compound, symmetry, system, theory, remark, result
MgHgS2, P4/mmm, -, PBEsol, -, density of electronic states g(E) within roughly 0.2 eV on either side of the Fermi level 0.221 states/eV per atom; average band velocity magnitude at EF 5.733 10⁵ m/s
chromium vanadium sulfide CrVS4, P-6m2, +1.5% equibiaxial strain in (0001), LDA, -, density of electronic states g(E) within roughly 0.2 eV on either side of the Fermi level 0.492 states/eV per atom; largest atomic spin magnetic moment 0.000 Bohr magnetons
ScHf2Nb, Pmm2, "-3% biaxial strain in the (001) plane, other dimensions held", LDA, -, density of electronic states g(E) within roughly 0.2 eV on either side of the Fermi level 1.028 states/eV per atom; average band velocity magnitude at EF 2.846 10⁵ m/s
bcc bismuth, -, -, LDA, -, density of electronic states g(E) within roughly 0.2 eV on either side of the Fermi level 0.631 states/eV per atom; average band velocity magnitude at EF 13.99 10⁵ m/s
InH2F, P4/mmm, uniaxial strain ε = -1.5% along [001], optB86b-vdW, -, density of electronic states g(E) within roughly 0.2 eV on either side of the Fermi level 0.065 states/eV per atom
MoTi3Si4, Pmmm, -, PBEsol, -, density of electronic states g(E) within roughly 0.2 eV on either side of the Fermi level 0.605 states/eV per atom
TaNbMo2C2, P3m1, -, PBE, -, density of electronic states g(E) within roughly 0.2 eV on either side of the Fermi level 0.371 states/eV per atom
cupric oxide (CuO), P42/mmc, -1.5% equibiaxial strain in (001), vdW-DF-cx, -, density of electronic states g(E) within roughly 0.2 eV on either side of the Fermi level 0.543 states/eV per atom; average band velocity magnitude at EF 3.057 10⁵ m/s; ΔE vs. the undeformed cell 2.768 meV atom⁻¹; mean in-plane stress σ∥ (positive = tensile) -2.944 GPa
zinc scandium lead oxide ZnSc2PbO6, P-6m2, -, PBE, doubtful, density of electronic states g(E) within roughly 0.2 eV on either side of the Fermi level 0.107 states/eV per atom
ordered Hf0.5Zr0.25Ti0.25N, P2/m, +1% equibiaxial strain in (100), SCAN, -, density of electronic states g(E) within roughly 0.2 eV on either side of the Fermi level 0.346 states/eV per atom
potassium gold gallium hydride K2AuGaH6, Fm-3m, at 3 gigapascals, PBEsol, -, density of electronic states g(E) within roughly 0.2 eV on either side of the Fermi level 0.120 states/eV per atom
GeSb2S4, -, "ultrathin sheet, with the lattice vectors of GeSb2Se4", LDA, doubtful, density of electronic states g(E) within roughly 0.2 eV on either side of the Fermi level 0.147 states/eV per atom
Cu-Ni-Sn compound Cu2NiSn, Amm2, "ε = +2.25% along [100], all other strain components zero", PBEsol, -, density of electronic states g(E) within roughly 0.2 eV on either side of the Fermi level 0.434 states/eV per atom; ΔE vs. the undeformed cell 4.783 meV atom⁻¹; applied uniaxial stress (σ > 0 for tension) 5.183 GPa
Ca2HfRuO6, C2/m, on the lattice of Sr2HfRuO6, PBEsol, -, density of electronic states g(E) within roughly 0.2 eV on either side of the Fermi level 0.317 states/eV per atom; degree of spin polarisation around EF -99.38 %; largest atomic spin magnetic moment 1.403 Bohr magnetons
Li-Au-Sn compound Li2AuSn, F-43m, -1.2% equibiaxial strain in (111), PBEsol+D3(BJ), -, density of electronic states g(E) within roughly 0.2 eV on either side of the Fermi level 0.249 states/eV per atom; average band velocity magnitude at EF 10.56 10⁵ m/s
PtCuAl2, P4/mmm, -, LDA, -, density of electronic states g(E) within roughly 0.2 eV on either side of the Fermi level 0.241 states/eV per atom; average band velocity magnitude at EF 10.59 10⁵ m/s
scandium tantalum phosphide ScTaP2, P-3m1, +1% equibiaxial strain in (0001), PBE, -, density of electronic states g(E) within roughly 0.2 eV on either side of the Fermi level 0.327 states/eV per atom
C15 ZrMo2, Fd-3m, "+1.6% biaxial strain in the (001) plane, other dimensions held", r2SCAN+rVV10, -, density of electronic states g(E) within roughly 0.2 eV on either side of the Fermi level 0.528 states/eV per atom
Mn2NiCuSb2, R3m, +0.8% uniaxial strain along [0001], PBE, -, density of electronic states g(E) within roughly 0.2 eV on either side of the Fermi level 0.342 states/eV per atom; degree of spin polarisation around EF 5.65 %; largest atomic spin magnetic moment 3.991 Bohr magnetons
LiNi2Sn, Fm-3m, +2% biaxial strain in the (110) plane, PBE, -, density of electronic states g(E) within roughly 0.2 eV on either side of the Fermi level 0.647 states/eV per atom; average band velocity magnitude at EF 5.094 10⁵ m/s; ΔE vs. the undeformed cell 6.033 meV atom⁻¹; mean in-plane stress σ∥ (positive = tensile) 3.551 GPa
zinc-blende Sn0.5Ge0.5, -, "ε = +1% along [111], all other strain components zero", RPBE, -, density of electronic states g(E) within roughly 0.2 eV on either side of the Fermi level 0.050 states/eV per atom
tantalum vanadium carbide Ta2VC3, Immm, "under biaxial strain of +1.5% in the (100) plane, other dimensions fixed", RPBE, -, density of electronic states g(E) within roughly 0.2 eV on either side of the Fermi level 0.431 states/eV per atom
PbSi4Ge5, R3m, -, LDA, -, density of electronic states g(E) within roughly 0.2 eV on either side of the Fermi level 0.120 states/eV per atom
rock-salt lanthanum monosulfide, -, at 1 gigapascals, WC, -, density of electronic states g(E) within roughly 0.2 eV on either side of the Fermi level 0.542 states/eV per atom; average band velocity magnitude at EF 7.264 10⁵ m/s